First-principles data

| crystal | symmetry | case | method | remark | result | measured |
|---|---|---|---|---|---|---|
| PtMnGe | P-6m2 | - | PBEsol | - | formation energy -0.28 eV per atom | - |
| Hf2Nb2TiC5 | R3m | Zr substituting for Ti, 1 in 4 | r²SCAN | - | lattice constant a 3.205 Å; lattice constant c 39.28 Å; mean distance from the doped site to its 6 nearest neighbours 2.285 Å; change in volume per atom 1.288 % | - |
| AlNiCo<sub>2</sub> | R3m | - | r²SCAN | - | density of states within about 0.2 eV of the Fermi level 0.674 states/eV per atom; spin polarisation near the Fermi level -47.86 %; largest spin moment on one atom 1.976 μB | - |
| Mn4GaAl | Cmmm | - | r²SCAN | - | density of states within about 0.2 eV of the Fermi level 1.009 states/eV per atom | - |
| TiGe | Cmcm | (001) face, 9.2 Å film | r²SCAN | - | surface energy 1.48 J/m² | - |
| SnPb<sub>3</sub>Se<sub>4</sub> | Cmmm | Bi<sub>Pb</sub> (site 2 of 2), 16.7% Bi | HSE06 | doubtful | net spin moment of the cell 0.000 μB; largest spin moment on one atom 0.000 μB | - |
| Hg<sub>3</sub>Cd<sub>4</sub>SeTe<sub>6</sub> | P1 | - | HSE06 | - | computed widest gap near the Fermi level 0.633 eV; computed gap between filled and empty levels 0.633 eV | - |
| Al<sub>8</sub>Cu<sub>2</sub>AgNi<sub>3</sub> | Pm | - | LDA | doubtful: it includes the strain energy of another functional's geometry | formation energy -0.22 eV per atom | - |
| Sc5AuAl4 | P4/mmm | (110) surface, 9.5 Å film | HSE06 | doubtful: it includes the strain energy of another functional's geometry | surface energy 1.33 J/m² | - |
| Fe2NiAs | I4/mmm | - | TM | doubtful: it includes the strain energy of another functional's geometry | formation energy -0.16 eV per atom | - |
| SnBi<sub>4</sub>SiO<sub>10</sub> | Cm | - | r²SCAN | - | mean distance from Si to its 4 nearest neighbours 1.643 Å; mean distance from Sn to its 4 nearest neighbours 1.954 Å | - |
| Al<sub>3</sub>Ni<sub>2</sub>Ta | P4/mmm | - | PBEsol | - | density of states within about 0.2 eV of the Fermi level 0.391 states/eV per atom; shear modulus (Hill average) 87.45 GPa; Young's modulus (Hill average) 224.2 GPa; elastic constant C11 280.0 GPa; elastic constant C12 103.7 GPa; elastic constant C13 140.2 GPa | - |
| Fr2Zn2Te3 | P-1 | - | PBEsol | - | computed widest gap near the Fermi level 0.527 eV; computed gap between filled and empty levels 0.527 eV | - |
| Mo<sub>3</sub>WS<sub>2</sub>Te<sub>6</sub> | Pm | Bi<sub>Mo</sub> (site 3 of 3), 1 in 6 | r2SCAN+D3(BJ) | - | lattice constant a 6.359 Å; lattice constant b 3.534 Å; lattice constant c 13.43 Å; mean distance from the doped site to its 8 nearest neighbours 2.998 Å; change in volume per atom 4.867 % | - |
| CoTi<sub>3</sub> | Imm2 | (100) face, 5.7 Å film | HSE06 | doubtful: it includes the strain energy of another functional's geometry | surface energy 2.17 J/m² | - |
| Fe3Pt4Cu | P4/mmm | Mn substituting for Fe (site 2 of 2), 16.7% Mn | PBEsol | - | density of states within about 0.4 eV of the Fermi level 0.849 states/eV per atom; spin polarisation near the Fermi level -11.88 %; net spin moment of the cell 19.47 μB; largest spin moment on one atom 3.130 μB | - |
| ScLiNa<sub>2</sub>Cl<sub>6</sub> | R3 | Cd<sub>Na</sub> (site 2 of 2), 1 in 6 | r²SCAN | - | net spin moment of the cell 1 μB; largest spin moment on one atom 0.422 μB | - |
| A15 triniobium aluminide | - | Ru<sub>Nb</sub>, 1 in 24 | HSE06 | doubtful: it includes the strain energy of another functional's geometry | substitution energy -1.10 eV | - |
| CuLuO<sub>2</sub> | R-3m | - | HSE06 | - | lattice constant a 3.445 Å; lattice constant c 17.13 Å; density 7.652 g/cm³; mean distance to the nearest neighbour 1.928 Å; shortest distance between two atoms 1.824 Å | - |
| zinc-blende ZnSe | F-43m | Nb<sub>Zn</sub>, 1 in 16 | r²SCAN | - | lattice constant a 5.698 Å; mean distance from the doped site to its 4 nearest neighbours 2.583 Å; change in volume per atom 1.737 % | - |
| InSbS | Cm | sheet, 1 layer | HSE12 | - | mean electron effective mass 0.63 electron masses | - |
| TaPt<sub>3</sub>TeSe<sub>7</sub> | - | neutral Te<sub>Pt</sub> (next to 4 Se and 2 Te) in a sheet, 36-atom cell | PBEsol | doubtful | work function 4.61 eV | - |
| Cu<sub>2</sub>CaAs<sub>2</sub> | P4/nmm | - | HSE06 | doubtful: it includes the strain energy of another functional's geometry | formation energy -0.58 eV per atom | - |
| SnFe<sub>2</sub>SrBa<sub>2</sub>O<sub>9</sub> | P-3m1 | - | r²SCAN | - | density of states within about 0.4 eV of the Fermi level 0.111 states/eV per atom; spin polarisation near the Fermi level 61.26 %; shear modulus (Hill average) 95.06 GPa; Young's modulus (Hill average) 238.2 GPa; elastic constant C11 298.0 GPa; elastic constant C12 96.45 GPa | - |
| Mg3Ag2Ga9 | C2/m | Pb substituting for Ag, 1 in 4 | PBEsol | - | substitution energy 1.39 eV | - |
| vanadium metal | Pm-3n | (001) face, 11.2 Å film | r²SCAN | - | surface energy 2.84 J/m² | V (bcc, Im-3m): mean surface energy = 2.5 J/m² |
| Ga<sub>8</sub>Te<sub>2</sub>Se<sub>3</sub>S<sub>3</sub> | P1 | neutral V<sub>Te</sub> (site 2 of 2), 32-atom cell | LDA | - | computed widest gap near the Fermi level 0.273 eV; computed gap between filled and empty levels 0.273 eV | - |
| Ti<sub>3</sub>NSe | Cmcm | - | mBEEF | doubtful: it includes the strain energy of another functional's geometry | formation energy -1.23 eV per atom | - |
| TaAlMg<sub>4</sub>O<sub>8</sub> | F-43m | Mo<sub>Ta</sub>, 1 in 4 | PBEsol | - | net spin moment of the cell 1 μB; largest spin moment on one atom 0.520 μB | - |
| Al<sub>2</sub>Mg<sub>2</sub>S<sub>3</sub>Te<sub>2</sub> | P-3m1 | - | r2SCAN+rVV10 | - | hole mass (harmonic mean over directions) 0.368 m_e | - |
| stannite Cu2HgSnSe4 | I-42m | V substituting for Sn, 1 in 5 | r²SCAN | - | computed gap between filled and empty levels 0.000 eV | - |
| AlRh<sub>8</sub>Mn<sub>4</sub>Si<sub>3</sub> | Pm-3m | - | SevenNet-0 (machine-learned potential) | - | transverse speed of sound in a polycrystal 1.872 km/s; elastic Debye temperature 265.6 K | - |